DFT results

- Bi₃Sc₆Sb₂Te (C2/m): r2SCAN+rVV10 real permittivity ε′ at 633 nm 9.5, imaginary part of the dielectric constant at a wavelength of 633 nm 14